| Formula | Space group | System | Functional | Remark | Result |
|---|---|---|---|---|---|
| cubic BP | - | tungsten in an interstitial position (W_i) | r2SCAN | the spin is unsure; a lower state may be missing | unpaired electrons (charge +2) 0.0; unpaired electrons (charge +1) 1; unpaired electrons (charge 0) 0.0; local moment on the W atom (charge +1, in its PAW sphere) 0.30 μB |
| asymmetric 45.0° grain boundary (4 -4 1)/(-1 -14 10) (Σ99) in bcc Mo | - | - | r2SCAN | - | excess volume per area 0.25 Å; shortest Mo-Mo distance 2.40 Å |
| cathodic reaction of [SbCl(OH)5]⁻ with 2 H⁺ and 2 e⁻ to give [SbCl(OH)3]⁻ and 2 H2O in aqueous media | - | - | LC-ωPBE-D3(BJ)/SMD//B3LYP-D4 with no outer waters | the same calculation in ωB97M-V/SMD missed its lab check; the method's mean absolute error on like measurements is 0.44 V | standard reduction potential vs SHE 0.56 V |
| layered hexagonal (held flat) Ga0.75Sc0.25N with Lu on 12.5% of the cation sites | - | stress-free, one quasi-random Ga30Sc12Lu6N48 cell | LDA | not checked against measurements | energy relative to the wurtzite phase 160.9 meV per formula unit |
| a single Co adatom on bare AlN(10-10) | - | - | PBEsol | the same calculation in r2SCAN+rVV10 missed its lab check on metal adatoms; functionals disagree on its spin | adsorption energy from the free atom (negative if bound) -3.312 eV |
| gaseous InPhCl2 | - | - | PBE0-D3(BJ) | - | In-C distance (centre to ligand) 2.110 Å; In-Cl distance (centre to ligand) 2.322 Å; intrinsic atomic orbital charge on the central In 0.98 e; Bader charge on the central In 1.47 e |
| RuAl (110) surface, bare before adsorption, with 16.0 × 10¹⁴ H atoms/cm² adsorbed | - | reaction 1/2 H2(g) → H(surface), 1.00 nm² cell | rev-vdW-DF2//r2SCAN+rVV10 | r2SCAN+rVV10 missed its lab check; r2SCAN+rVV10's magnetism here may be an artefact | mean reaction energy (from zero up to this coverage) -0.53 eV; mean reaction energy (from 12.0 per nm² up to this coverage) -0.35 eV |
| the aqueous cleavage of the Si-O bond of Si(OH)3-OTi(OH)3 (a cluster model of a silicate of Ti) by water (helped by H3PO4) | - | 3 further explicit waters, etchant at 1 mol/L, associative path | LC-ωPBE-D3(BJ)/SMD//B3LYP-D4 | this method missed its lab check; includes the metal's uptake of water; the metal may hold too few waters; forms with a further bridge, which can be much lower, were left out | Gibbs energy of the reactant complex relative to the separated reactants (25 °C) 7.6 kJ/mol; Gibbs energy of the first intermediate relative to the separated reactants (adduct, 25 °C) 55.7 kJ/mol; Gibbs energy of the second transition state relative to the separated reactants (H transfer, 25 °C) 82.3 kJ/mol; Gibbs energy of the second intermediate relative to the separated reactants (adduct, 25 °C) 78.3 kJ/mol; Gibbs energy of the third transition state relative to the separated reactants (Si-O breaks and H transfer, 25 °C) 79.9 kJ/mol; Gibbs energy of the product complex relative to the separated reactants (25 °C) 28.4 kJ/mol |
| gas-phase reaction ZrF3Cl → ZrF2Cl + F | - | - | a collision-limit estimate on PBE0-D3(BJ) | not checked against measurements | log10 of an upper bound on the high-pressure rate constant in s⁻¹ (200 °C) -52.2; log10 of an upper bound on the high-pressure rate constant in s⁻¹ (300 °C) -40.1; log10 of an upper bound on the high-pressure rate constant in s⁻¹ (400 °C) -31.6 |
| the gas-phase dissociation SbMe2(iPr) → SbMe(iPr) + CH3 | - | - | r2SCAN-D4//ωB97X-D3(BJ) | not checked against measurements | bond dissociation energy at 0 K 2.31 eV |
| P42/nmc-phase ZrO2 (tetragonal) | - | clamped to the polar phase's (001) plane at -2% biaxial strain, in its own lowest orientation | PBEsol | not checked against measurements | calculated band gap 3.98 eV |
| Lu-doped wurtzite AlN with Lu on 33.3% of cation sites | - | (0001) film at +2% biaxial strain, one quasi-random Al32Lu16N48 cell, uniform polarization reversal through the layered hexagonal structure | LDA | the same calculation in r2SCAN+rVV10 missed its lab check; real films switch at far lower fields | intrinsic coercive field from the path's steepest slope (forward) 17.6 MV/cm; intrinsic coercive field from the path's steepest slope (backward) 17.6 MV/cm |
| α-Al2O3 | R-3c | Co migration by the interstitial mechanism, path: the lowest for long-range travel within one plane, charge +1 | r2SCAN | the supercell may bias an open shell's anisotropy; not checked against measurements | slope of the migration barrier with tensile biaxial strain in the (001) plane -74 meV/%; slope of the migration barrier with tensile strain under uniaxial stress along [100] (minimum over orientations) -83 meV/%; slope of the migration barrier with tensile strain under uniaxial stress along [100] (maximum over orientations) 11 meV/% |
| Pt_6/β-Mo2N(001) (bare surface) | - | lowest form found, unreacted with the surface | PBEsol | the same calculation in r2SCAN+rVV10 missed its lab check; rests on an intact structure that is metastable against reacting with the surface | energy to split into adsorbed clusters of 4 and 2 atoms 1.84 eV; energy to split into adsorbed clusters of 3 and 3 atoms 1.02 eV |
| free-standing rutile (P42/mnm) SnO2(101) slab with 6 cation layers | - | with 1 × (O replaced by 2 Cl) on each face per 27 Å² cell | r2SCAN+rVV10 | not checked against measurements | mean cation Bader charge in cation layer 1 (counted from the surface, mean of both faces) 2.42 e; mean cation Bader charge in cation layer 2 (counted from the surface, mean of both faces) 2.59 e; mean cation Bader charge in cation layer 3 (counted from the surface, mean of both faces) 2.60 e |
| tetragonal (P42/nmc) HfO2 with Y on 6.25% of the cation sites, Si on 3.12% of the cation sites and compensating vacancies on 1.56% of the O sites | - | stress-free, one quasi-random Hf29Y2SiO63 cell | HSE06 on r2SCAN+rVV10 geometries | the same calculation in r2SCAN+rVV10 missed its lab check | energy relative to the polar Pca21 phase 5.6 meV per formula unit |